Compound, Space group, Functional, Result
TaMoCo4, F-43m, r2SCAN, interband ε2 (0.5 eV) 92; interband ε2 (0.75 eV) 102; interband ε2 (1 eV) 71; interband ε2 (1.25 eV) 43; interband ε2 (1.5 eV) 30; interband ε2 (2 eV) 28
AsCu2Se4, "P-42m, No. 111", r2SCAN, interband ε2 (0.5 eV) 19; interband ε2 (0.75 eV) 12; interband ε2 (1 eV) 9.9; interband ε2 (1.25 eV) 5.7; interband ε2 (1.5 eV) 6.4; interband ε2 (2 eV) 5.9
CuInSe3Ti, "Cmcm, No. 63", r2SCAN, interband ε2 (3 eV) 9.4; interband ε2 (5 eV) 9.7
La2MgPt4Si3, "P-4m2, No. 115", r2SCAN, interband ε2 (0.5 eV) 70; interband ε2 (0.75 eV) 50; interband ε2 (1 eV) 32; interband ε2 (1.25 eV) 20; interband ε2 (1.5 eV) 18; interband ε2 (2 eV) 12